First-principles data

formula; symmetry; case; functional; remark; surface energy γ [J/m2]
Pd5AgP; P4/mmm; (112) surface; r²SCAN; -; 1.3
Ga2V3O8; Cmce, #64; (010)-oriented surface; r²SCAN; -; 1.2
Mg2Rh3In; Cmmm, #65; (010)-oriented surface; r²SCAN; -; 1.7
Rh3B; Cmcm, #63; (001)-oriented surface; r²SCAN; -; 2.2
WCr2; Fd-3m, #227; (100)-oriented surface, no spin; r²SCAN; -; 3.5
Ru2O5; C2/c, #15; (20-1)-oriented surface; r²SCAN; -; 1.1
BaAgZn; P63/mmc, #194; (10-13)-oriented surface; r²SCAN; -; 0.6
Sc3In5; Cmmm; (010) surface; r²SCAN; -; 1.0
ordered chalcopyrite zinc tin diphosphide; -; (213)-oriented surface; r²SCAN+rVV10; may be polar; 1.1
Zr3TaN2; Cmcm, #63; (221)-oriented surface; r²SCAN; -; 2.5
Hf24Si15Sb; Imm2, #44; (010)-oriented surface; r²SCAN; -; 2.4
Er3Mn2Co7; R-3m; (11-26) surface; r²SCAN; -; 1.8